DFT results

transition-state theory on rev-vdW-DF2//r²SCAN+rVV10 run on OH-terminated amorphous SiO2 (4.1 OH nm⁻²), dimethylbis(methylcyclopentadienyl)hafnium adsorbed on a full inhibitor layer of acetic acid (bound by AcOH + OH* → C2H3O2* + H2O; 3.4 per nm²), 10 Pa gas pressure, 1.45 nm² cell (remark: not checked against measurements; one patch of a glass that a learned potential made; the slab has a lower form; with estimated vibrations) finished: log10 of the equilibrium fractional coverage by the intact molecule, ignoring reactions (250 °C) = -7.7
transition-state theory on r²SCAN+rVV10 run on bare W(110), Mo(CO)6 adsorbed on a full inhibitor layer of ethanethiol (bound by EtSH → C2H5S* + ½ H2; 6.1 per nm²), 1.48 nm² cell, gas at 10 Pa (remark: not checked against measurements; with estimated vibrations) finished: log10 of the equilibrium fractional coverage by the intact molecule, ignoring reactions (250 °C) = -9.9
transition-state theory on rev-vdW-DF2//r²SCAN+rVV10 run on clean (111) surface of copper, H2 adsorbed on a full inhibitor layer of 2,2,6,6-tetramethyl-3,5-heptanedione (enol) (bound by Hthd → C11H19O2* + ½ H2; 1.3 per nm²), 10 Pa gas pressure, 1.48 nm² cell (remark: r2SCAN+rVV10 missed its lab check on layers' densities and losses) finished: log10 of the equilibrium fractional coverage by the intact molecule, ignoring reactions (250 °C) = -9.2
transition-state theory on rev-vdW-DF2//r²SCAN+rVV10 run on OH-terminated amorphous Al2O3 (7.2 OH nm⁻²), WCl5 adsorbed on a full inhibitor layer of acetylacetone (enol) (bound by Hacac + OH* → C5H7O2* + H2O; 3.6 per nm²), less one molecule per cell,, 10 Pa gas pressure, 1.11 nm² cell (remark: not checked against measurements; one patch of a glass that a learned potential made; the slab has a lower form; with estimated vibrations) finished: log10 of the equilibrium fractional coverage by the intact molecule, ignoring reactions (400 °C) = -8.3